Crystal	Space group	System	Functional	Ionisation energy [eV]
Li2SnTeO6(100)	Pnn2	terminated by O over 2 O, from the bulk band edges	r²SCAN	8.24
intermetallic BaMg2Bi2(10-11)	P-3m1	terminated by Mg over Bi, from the bulk band edges	HSE	3.80
CaCN2 (calcium cyanamide)	Pnma	(010) face, terminated by CaCN2 over CaCN2, from the bulk band edges	HSE	5.50
barium tungsten oxide BaW2O6	C2/m	(11-1) face, terminated by 2 O over W, from the bulk band edges	HSE	5.02
rubidium manganese oxide RbMnO2	P-1	(110) face, terminated by Rb over Rb, from the bulk band edges	HSE	3.10
BaAl4Sb2O12(100)	I4/m	terminated by a half layer of Ba over 2 O, from the bulk band edges	HSE	7.33
calcium nickel tungsten oxide Ca2NiWO6	P2_1/c	(10-1) face, terminated by O over O, from the bulk band edges	HSE	7.50
Gd2CuO4 (gadolinium cuprate)	Cmce	(111) face, terminated by 2 O over 2 Gd, from the bulk band edges	HSE	6.08
ordered Ge0.125Si0.875(100)	P-43m	terminated by GeSi over 2 Si, from the bulk band edges	r²SCAN	5.00
Y2Se2S	Immm	(010) surface, ending in Y2Se2S over Y2Se2S, from the bulk band edges	HSE	5.79
Cs3As5O9(11-20)	P31m	terminated by As over O, from the bulk band edges	HSE	6.38
cobalt scandium tin oxide Co2ScSnO6	R3	(11-20) face, terminated by 2 O over O, from the bulk band edges	r2SCAN+U	7.11
BaBi2Nb2O9	I4/mmm	(110) surface, ending in half a plane of O over BaBi2Nb2O3, from the bulk band edges	HSE	7.19
CaScO(BO3)	Pnma	(010) face, terminated by a half layer of CaScO(BO3) over CaScO(BO3), from the bulk band edges	r²SCAN	5.42
zinc molybdenum oxide Zn3Mo2O9	P2_1/m	(100) face, terminated by O over Mo, from the bulk band edges	r²SCAN	7.77
potassium tin bromide KSn2Br5	I4/mcm	(101) face, terminated by a half layer of Br over Br and Sn, from the bulk band edges	r2SCAN+rVV10	6.37